r²SCAN predicts that a free-standing 2D crystal of NbSeTe (on the lattice of MoSeTe) has a DOS near E_F (about ±0.2 eV) of 1.086 states/eV per atom.
HSE06 predicts that Al4Pt2WTi (Pmm2, #25) (-2% biaxial strain in the (001) plane) has a DOS near E_F (about ±0.2 eV) of 0.289 states/eV per atom.
LDA predicts that NbCu7 (Fm-3m) (remark: doubtful: the smearing may have much effect on the result) has a DOS near E_F (about ±0.2 eV) of 1.024 states/eV per atom and a maximum site-projected spin moment of 0.000 μ_B.
r2SCAN+SOC predicts that In3LaMg4 (P4/mmm, #123) has a DOS near E_F (about ±0.2 eV) of 0.361 states/eV per atom.
r²SCAN gives Bi2CdPb2 (I4/mmm, #139) (remark: doubtful: it relaxed to a cell whose proportions differ from the given one's by over 8%) a DOS near E_F (about ±0.2 eV) of 0.371 states/eV per atom, an elastic stiffness coefficient c11 of 18.61 GPa, an elastic stiffness coefficient c12 of 33.20 GPa, an elastic stiffness coefficient c13 of 32.81 GPa, an elastic stiffness coefficient c33 of 43.44 GPa and an elastic stiffness coefficient c44 of -3.98 GPa.
r2SCAN+SOC predicts that Pd2W3 (I4/mmm, #139) (+2% biaxial strain in the (110) plane) has a DOS near E_F (about ±0.2 eV) of 0.728 states/eV per atom.
SCAN+rVV10 gives AlIn3N3Sb (P3m1, #156) a DOS near E_F (about ±0.2 eV) of 0.195 states/eV per atom.
PBEsol+SOC gives Fe2Se3 (R-3c, #167) a DOS near E_F (about ±0.2 eV) of 0.722 states/eV per atom.
mBEEF gives CdAgY2 (P4/mmm, #123) (+3.6% biaxial strain in the (001) plane, other dimensions held) a DOS near E_F (about ±0.2 eV) of 0.694 states/eV per atom, an average Fermi velocity of 4.252 10⁵ m/s, a total energy per atom referenced to zero strain of 26.00 meV atom⁻¹ and an average in-plane stress (tensile positive) of 4.429 GPa.
r²SCAN predicts that GaNiPdHf (F-43m, #216) has a DOS near E_F (about ±0.2 eV) of 0.598 states/eV per atom and an average Fermi velocity of 4.171 10⁵ m/s.
r²SCAN gives Zn2MoTi3 (Cmmm, #65) a DOS near E_F (about ±0.2 eV) of 0.907 states/eV per atom, a Hill-averaged shear modulus G_H of 49.05 GPa, an E_VRH of 131.3 GPa, a Poisson's ratio ν_H in the Hill approximation of 0.338, a longitudinal sound velocity v_l (polycrystalline) of 5.501 km/s and a transverse acoustic velocity v_T in polycrystalline form of 2.722 km/s.
r²SCAN predicts that BiTiZr2 (Cmcm, #63) (remark: doubtful: it relaxed to a cell whose proportions differ from the given one's by over 8%) has a DOS near E_F (about ±0.2 eV) of 1.137 states/eV per atom.
rVV10 gives Ga4Pd2Sc (R-3m, #166) a DOS near E_F (about ±0.2 eV) of 0.363 states/eV per atom.
PBEsol+D3(BJ) predicts that AlGa2N2P (P3m1, #156) has a DOS near E_F (about ±0.2 eV) of 0.084 states/eV per atom.
mBEEF predicts that AuGe4 (Ccce, #68) (+2.4% biaxial strain in the (010) plane, other dimensions held) has a DOS near E_F (about ±0.2 eV) of 0.370 states/eV per atom, a total energy per atom referenced to zero strain of 18.23 meV atom⁻¹ and an average in-plane stress (tensile positive) of 3.494 GPa.
r²SCAN gives IrLa2Ba (R-3m, #166) (-1% biaxial strain in the (0001) plane) a DOS near E_F (about ±0.2 eV) of 0.886 states/eV per atom, an average Fermi velocity of 3.119 10⁵ m/s, a total energy per atom referenced to zero strain of 1.702 meV atom⁻¹ and an average in-plane stress (tensile positive) of -0.623 GPa.
OFR2 predicts that AuNi2Mn2 (P4/mbm, #127) (on the lattice of Ti2Ni2Au) has a DOS near E_F (about ±0.2 eV) of 0.634 states/eV per atom, a spin polarisation near the Fermi level of -20.75 % and a maximum site-projected spin moment of 3.689 μ_B.
r²SCAN gives Ru3HfC (Pm-3m, #221) (-0.8% biaxial strain in the (110) plane) a DOS near E_F (about ±0.2 eV) of 0.265 states/eV per atom, a total energy per atom referenced to zero strain of 3.151 meV atom⁻¹ and an average in-plane stress (tensile positive) of -4.676 GPa.
PBEsol predicts that SnInAl2Cu2Sc2 (Cmmm, #65) (+2.25% biaxial strain in the (100) plane, other dimensions held) has a DOS near E_F (about ±0.2 eV) of 0.460 states/eV per atom, a total energy per atom referenced to zero strain of 10.98 meV atom⁻¹ and an average in-plane stress (tensile positive) of 4.232 GPa.
r²SCAN predicts that Mn2IrN (P-6m2) (remark: doubtful: a missing or small moment may come from starting with too little spin, or none) has a DOS near E_F (about ±0.2 eV) of 1.014 states/eV per atom and an average Fermi velocity of 3.096 10⁵ m/s.
PBEsol gives Ag3In2 (P-3m1) a DOS near E_F (about ±0.2 eV) of 0.262 states/eV per atom and an E − E(Fddd) of -41.72 meV atom⁻¹.
PBEsol predicts that Co2Pd5Cu (I4/mmm) has a DOS near E_F (about ±0.2 eV) of 1.478 states/eV per atom, a spin polarisation near the Fermi level of -72.29 % and a maximum site-projected spin moment of 1.962 μ_B.
LDA predicts that Pt2NbMg (P4/mmm, #123) has a DOS near E_F (about ±0.2 eV) of 0.394 states/eV per atom.
PBEsol predicts that RhNiF6 (R-3, #148) has a DOS near E_F (about ±0.2 eV) of 0.738 states/eV per atom and a maximum site-projected spin moment of 1.730 μ_B.